(11-20) In4AlP4Sb surface in Cm, monoclinic, 8.4 Å thick by DFT (PBEsol) → ionization energy 5.08 eV
Rb4IrO4 in I4/m, (100) surface, 4.1 Å film by r2SCAN meta-GGA (remark: not the ground state) → electron affinity 1.13 eV
(001) TiNbSi4 surface in C2/m, monoclinic, 14.3 Å thick by r2SCAN meta-GGA → mean distance to the nearest neighbour 2.478 Å, distance between the film's outermost nuclei 12.80 Å, shortest distance between two atoms 2.338 Å
(110) CdHgTe2 surface in I-42d, tetragonal, 9.2 Å thick by BLYP (remark: doubtful: it includes the strain energy of another functional's geometry) → surface energy 0.10 J/m2
(010) AgSn2As3 surface in Cc, monoclinic, 6.4 Å thick by HISS → ionization energy 5.06 eV
(110) FePd4 surface in I4/m, tetragonal, 12.9 Å thick by DFT (PBEsol) → net moment 0.91 μB/atom
LiBaAlF6 in P312, trigonal by r2SCAN meta-GGA → lattice constant a 5.121 Å, lattice constant c 5.497 Å
Ag5SF4 in I4/m by SevenNet-0 (machine-learned potential) → volume 16.1 Å³/atom
FeZn2 in Cmcm, (001) surface, 4.2 Å film by DFT (PBEsol) (remark: doubtful) → density of states within about 0.2 eV of the Fermi level 0.937 states/eV per atom
InAl4P5 in I-4, Se substituting for P (next to 4 Al), 1 in 15 by r2SCAN meta-GGA → lattice constant a 8.778 Å, lattice constant c 5.594 Å, mean distance from the doped site to its 4 nearest neighbours 2.539 Å, change in volume per atom 0.460 %
K2TeI4 in I4/mmm, neutral I vacancy, 28-atom cell, from the pure elements by DFT-LDA (remark: doubtful: it includes the strain energy of another functional's geometry) → defect formation energy 2.17 eV
(001) Ti5Ru6As surface in Immm, orthorhombic, 19.3 Å thick by MACE-MPA-0 (machine-learned potential) → surface energy 2.37 J/m2
Ag2CuAl2 in Imm2, orthorhombic, Cu_Ag^{0} center (next to 6 Ag, 2 Al and 4 Cu), cell size N_atoms = 35 by DFT-LDA → density of states within about 0.4 eV of the Fermi level 0.306 states/eV per atom
BePbZn6S8 in Cm, monoclinic, Be_Zn^{0} center (site 3 of 6), cell size N_atoms = 32 by GAM → calculated widest gap near the Fermi level 1.157 eV, calculated gap between filled and empty levels 1.157 eV
Ca5InGa2 in I4/mcm by DFT-LDA → density of states within about 0.4 eV of the Fermi level 0.832 states/eV per atom
Sr3Pt7Au2 in C2/m, Ag substituting for Au, 1 in 6 by vdW-DF-cx → density of states within about 0.4 eV of the Fermi level 0.512 states/eV per atom